Calculated properties

Within DFT (r2SCAN), heterogenite-3R (HCoO2) is found to have a lattice parameter along the a axis of 2.848 angstrom and a unit-cell parameter c of 12.92 angstrom. Experimentally, it has a = 2.849, c = 13.13 Å (heterogenite).
Within DFT (r2SCAN), Hf4NbC5 in I4/m is found to have a lattice parameter along the a axis of 7.278 angstrom and a unit-cell parameter c of 4.607 angstrom.
Within SOGGA, the (100) face of Fr2TaOCl5 in I4mm (3.5 Å film) (remark: doubtful: it includes the strain energy of another functional's geometry) is found to have a surface formation energy of 0.11 J/m².
Neutral Cu at an interstitial site in LaHCl2 in R3m (28-atom cell) was studied in rVV10, where its total spin moment per cell equals 1 μB and its maximum site-projected spin moment equals 0.083 μB.
A neutral missing Mo atom (site 6 of 7) in W2Mo13 in P-1 (30-atom cell) was studied in r2SCAN+SOC, where its average DOS within approximately ±0.4 eV of the Fermi level equals 0.596 states/eV per atom.
A neutral Al vacancy in ScNiAlO4 in Imma (28-atom cell) was studied in DD-r2SCANH (remark: not the ground state; doubtful: the k-mesh, or the interpolation on it, may be too coarse), where its calculated energy separation between the highest filled and lowest empty states equals 0.528 eV.
A Sr substitutional on Y in hexagonal YH3O3 (1 in 4) was studied in mBJ, where its total spin moment per cell equals 1 μB and its maximum site-projected spin moment equals 0.132 μB.
Within hybrid DFT (HSE06), a Na substitutional on Zr in AlB2-type ZrB2 in P6/mmm (25% Na) is found to have an average DOS within approximately ±0.4 eV of the Fermi level of 0.171 states/eV per atom.
A free-standing 2D crystal of MnS6F2 in C2/m (2 layers) was studied in r2SCAN+D3(BJ) (remark: not the ground state), where its maximum site-projected spin moment equals 4.369 μB.
Within rVV10, a neutral missing W atom (next to 6 S) in WSTe in P-6m2 (24-atom cell, from the pure elements) is found to have a formation enthalpy of 4.69 eV.
Ta2Rh3 in Fdd2 was studied in DFT (r2SCAN), where its V/N equals 15.4 Å3/atom.
Within PET-OMAD-S (machine-learned potential), the (110) face of Ti3Nb2Ru5 in P2/m (11.2 Å film) is found to have a surface formation energy of 2.59 J/m².
LaRuPdSi2 in I-4m2 was studied in hybrid DFT (HSE06), where its average DOS within approximately ±0.2 eV of the Fermi level equals 0.315 states/eV per atom.
Within DFT (r2SCAN), a neutral missing Pd atom in Sc2PdAu in P4/mmm (32-atom cell, from the pure elements) is found to have a formation enthalpy of 2.24 eV.
A Te substitutional on Br in Cs2VBr6 in Fm-3m (1 in 24) was studied in r2SCAN+rVV10, where its total spin moment per cell equals 3 μB.
Within DFT (r2SCAN), Zr4TiAl3 in Fmmm is found to have a magnetization M of 0.18 μB per atom.
Within DFT (r2SCAN), neutral Al on the Ir site in IrCo5Al2 in Amm2 (32-atom cell) is found to have an average DOS within approximately ±0.4 eV of the Fermi level of 0.842 states/eV per atom, a spin polarization ratio near the Fermi energy of -63.62 %, a total spin moment per cell of 31.31 μB and a maximum site-projected spin moment of 1.727 μB.
Within DFT (PBEsol), RhPd8 in I4/mmm is found to have a frequency of the lowest Γ-point optical mode (negative values denote imaginary frequencies) of 124.9 1/cm.
RuPtNi2Al4 in P4mm was studied in r2SCAN+rVV10, where its average DOS within approximately ±0.2 eV of the Fermi level equals 0.377 states/eV per atom.
Ir substituting for Co (site 3 of 4) in Ta3NbCo8 in P3m1 (1 in 24) was studied in DFT (PBEsol), where its lattice parameter along the a axis equals 4.709 angstrom, its unit-cell parameter c equals 7.722 angstrom, its mean dopant–neighbour distance over the 6 closest atoms equals 2.435 angstrom and its ΔV/V (per-atom volumes) equals 1.171 %.
Within LAK, a neutral Al-on-V antisite (site 1 of 2) in MgV4AlC2 in P-6m2 (32-atom cell) is found to have an average DOS within approximately ±0.4 eV of the Fermi level of 0.564 states/eV per atom.
Within DFT (r2SCAN), Ba2PdCuP2 in P-6m2 is found to have an average DOS within approximately ±0.2 eV of the Fermi level of 0.255 states/eV per atom.
Within optB88-vdW, a Br substitutional on S (site 7 of 8) in HfNbSn2S8 in P3m1 (1 in 24) (remark: doubtful: the cells may differ in a second way, such as a distortion that only some of them made, so their differences needn't come from the stated change) is found to have an average DOS within approximately ±0.4 eV of the Fermi level of 0.306 states/eV per atom.
Within HISS, a free-standing 2D crystal of Ti2MnTe6 in C2/m (1 layer) is found to have a calculated VBM–CBM gap of 0.00 eV.